Calculated properties

r2SCAN+rVV10 run on a free-standing (101) film of 8 cation layers cut from polar orthorhombic (Pca21) Hf0.5Zr0.5O2, polar axis c, Hf and Zr in alternate planes, with 3 HCl taken up on each face per 37 Å² cell (remark: not checked against measurements; it may have no barrier to the lower form; only metastable) finished: mean nearest-neighbor cation–anion distance in cation layer 1 from the polarization's positive face = 2.235 Å, mean nearest-neighbor cation–anion distance in cation layer 2 from the polarization's positive face = 2.148 Å, mean nearest-neighbor cation–anion distance in cation layer 3 from the polarization's positive face = 2.115 Å, mean nearest-neighbor cation–anion distance in cation layer 4 from the polarization's positive face = 2.123 Å, mean nearest-neighbor cation–anion distance in cation layer 5 from the polarization's positive face = 2.134 Å, mean nearest-neighbor cation–anion distance in cation layer 6 from the polarization's positive face = 2.119 Å